Computed values

Calculations on a surface Ti atom (bonded to 5 N, and to Ru of the adsorbate; 0.1 Å above the adsorbate-free surface's top heavy atom) beside the adsorbed product of the step Ru(dmbd)(CO)3 → Ru(dmbd)(CO)2* + CO* (dmbd = 2,3-dimethylbutadiene) on bare, unpassivated (100) TiN (adsorbed at a surface density of 0.86 × 10¹⁴ per cm²) with PBEsol ΔSCF on r2SCAN+rVV10 geometries (remark: its lab check passed, but had no case like this; the product may have lower forms) yield a Ti 2p3/2 binding energy shift relative to the substrate peak of 0.31 eV.